DFT results

Crystal; Symmetry; System; Theory; Remark; Result
N substituting for O near the SiO2/GaN interfaces on both polar faces; -; GaN(000-1) N-face/amorphous SiO2, interface 2, 2.0 Å into the SiO2, site with 1 Ga + 1 Si nearest neighbours; HISS; "one site in one model; the same calculation in HSE06 missed its lab check"; "trap energy ET − EV for the +2/+1 transition, with respect to the GaN valence band 1.03 eV; trap energy ET − EV for the +1/0 transition, with respect to the GaN valence band 1.65 eV; trap energy ET − EV for the 0/-1 transition, with respect to the GaN valence band 2.28 eV"
MFM capacitor at V = 0 (film: Pca21 Hf0.5Zr0.5O2 (001), both electrodes: W (110)); -; 8 cation planes thick, ordered alloy, bcc W strained to the oxide's in-plane lattice, abrupt single-domain model, P relative to fluorite (cubic), top W electrode with its interface plane replaced by Mo, P toward the top interface; r2SCAN+rVV10; the same calculation in HSE06 missed its lab check; "electron barrier height for polarization directed away from the interface 1.52 eV; electron barrier height for polarization directed toward the interface 1.61 eV; hole barrier Φh at the interface with negative bound polarization charge 3.10 eV; EF − EV at the interface that the polarisation points towards 3.01 eV"
a-InGaZnO4 at a low density of 4.75 g/cm³; -; O atom (neighbours Ga at 1.82 Å (which has 4 O), In at 2.11 Å (5 O), In at 2.11 Å (5 O)), quenched structure 5, no defects, broadening of 1 eV, energy axis shifted so the ZnO peak matches experiment; r2SCAN with half a core hole; "such values missed their lab check; a learned potential made the glass"; "onset energy of the oxygen K-edge NEXAFS spectrum at the 0.25 Mb level 532.04 eV; O K-edge XAS intensity-weighted average energy (IWAE, 528–548 eV) 538.85 eV; O K-edge XAS peak position (1st of 4 peaks) 534.2 eV; energy position of oxygen K-edge XANES peak 2 of 4 536.6 eV; oxygen K-edge NEXAFS peak position (3rd peak out of 4) 538.4 eV; O K-edge XANES peak energy (peak 4 of 4) 546.4 eV"
clean W(110) surface; -; "C atom (in C2H6Ga; bonded to 3 H and Ga, and to W of the surface) of the adsorbed product of the step GaMe3 → GaMe2* + Me*, surface coverage 0.88 nm⁻²"; PBEsol ΔSCF on r2SCAN+rVV10 geometries; "not checked against measurements; the product may have lower forms"; work-function-corrected C 1s BE shift (adsorbate-free surface Φ added) relative to C coordinated to 3 H and one Ga in trimethylgallium (TMG) vapor -1.25 eV
amorphous In-Ga-Zn oxide (In:Ga:Zn = 1:1:4); -; "Zn atom (bonded to 4 O; 3.47 Å from the defect) (the higher in coupling of 2 such) at an O vacancy (charge 0; the missing O was bonded to 2 Ga and 2 Zn; nearest metals Ga at 1.5 Å, Ga at 1.6 Å, Zn at 2.5 Å, Zn at 2.8 Å and Zn at 3.3 Å)"; DFT-r2SCAN; "such values missed their lab check; a learned potential made the glass; includes a lasting rearrangement of the glass"; "nuclear quadrupole coupling constant C_Q of ⁶⁷Zn 12.1 MHz; ηQ 0.60"
m-zirconium oxide; -; F_{O}-Cl_{O} complex, charge -1, spin 1/2, on the O site with 3 Zr at a mean 2.09 Å and the O site with 3 Zr at a mean 2.09 Å, about C1 symmetry, nucleus: Zr with 5 O at 2.11 to 2.27 Å, 1 F at 2.35 Å and 1 Cl at 2.41 Å, 4.52 Å from the atom with the most spin; DFT-HSE06; "hardly checked against measurements for such a metal; this charge is never the stable one; much of the isotropic part may be the PAW potential's error; the isotropic part is numerically unsure by about 3 MHz; the orbital term is left out, and may be large; the isotropic part lacks core polarization"; "zirconium-91 principal hyperfine coupling (smallest in magnitude) -6.00 MHz; ⁹¹Zr hyperfine interaction tensor eigenvalue of second-largest magnitude -7.41 MHz; ⁹¹Zr principal hyperfine coupling constant of largest magnitude -7.80 MHz"
amorphous In2O3; -; reaction In-O + NH3 → In-NH2 + H-O of one molecule with one In-O bond, mean over 3 typical bonds; rev-vdW-DF2 on r2SCAN+rVV10 geometries; "the same calculation in r2SCAN+rVV10 missed its lab check on reaction energies; a learned potential made the glass; the search is unsure in glasses with a metal; at some sites the attacked bond doesn't fully break; at some sites it includes a lasting rearrangement of the glass"; reaction energy relative to the gas-phase molecule and the pristine glass (negative = exothermic) 2.09 eV
Si(100)-2×1 fully terminated by H–Si–Si–H dimers; -; reaction Si-H* + AlEt3 → Si-Et* + AlHEt2 (ligand's swap with surface hydrogen), slab area 1.18 nm² per cell; HSE06-D3(BJ)//r2SCAN+rVV10; not checked against measurements; "activation energy from the adsorbed state 0.95 eV; ΔETS (vs. separated reactants) 0.13 eV; reverse barrier from the adsorbed products 0.99 eV; overall activation energy (maximum energy increase from any state to any later state, including desorption) 0.95 eV"
clean Ta(110) surface; -; "Cl atom (bonded to Mo, and to 3 Ta of the surface; one of 4 alike) of intact adsorbed MoCl5, surface coverage 0.81 nm⁻²"; PBEsol ΔSCF on r2SCAN+rVV10 geometries; "not checked against measurements; at best metastable, as a reacted form is lower"; Cl 2p3/2 binding energy shift relative to Cl bonded to H in gas-phase HCl (work function of the adsorbate-free surface added) -2.48 eV
V_O–H complex near the a-HfO2/a-InGaZn4O7 interface; -; 1.8 Å into the a-HfO2 from interface 1; HISS; "one site in one model; one charge is only metastable; the passivant doesn't stay bonded at the defect; the defect moves or rebonds away from this site; includes a wider rearrangement of the stack; the same calculation in HSE06 missed its lab check"; (+3/+2) charge transition level above the VBM of amorphous InGaZn4O7 6.34 eV
wurtzite aluminum nitride; P63mc, #186; Ir_{Al}, charge -2, spin 1, about C3v symmetry, nucleus: Al with 4 N at 1.82 to 1.91 Å, 3.48 Å from the atom with the most spin, mean of 3 alike; PBEsol on HSE06 geometries; -; "²⁷Al nuclear quadrupole coupling constant (NQCC) -5.37 MHz; spin density integrated over the atom's Voronoi cell 0.005 electrons"
bare Ag(111) surface; -; ordered monolayer of the phosphonic acid C12H11O3P (R-PO(OH)2 → RPO3H* + ½ H2, R = biphenyl-4-yl), packing density 3.47 molecules/nm², 1 per supercell; optB88-vdW on rev-vdW-DF2 geometries; "this kind of calculation missed its lab check; such changes were mostly too negative; noisy by about 0.05 eV"; work-function modification Δϕ due to the coating -0.61 eV